First-principles data

compound, case, method, remark, "Eb(N) at EF = EV of a-InGaZnO₄ (vs. free N atom, Eb > 0 means bound) [eV]", "N binding energy with EF at midgap of a-InGaZnO₄ (free-atom reference, positive = bound) [eV]"
an O vacancy with added N near the interface of amorphous Al2O3 on amorphous InGaZnO4, 2.0 Å into the amorphous Al2O3 from interface 1, r2SCAN meta-GGA, one site in one model; a lower state of another sort isn't counted; a lower structure may be missing; the defect moves or rebonds away from this site; includes a wider rearrangement of the stack; an unsure charge correction; not checked against measurements, 5.79, 3.53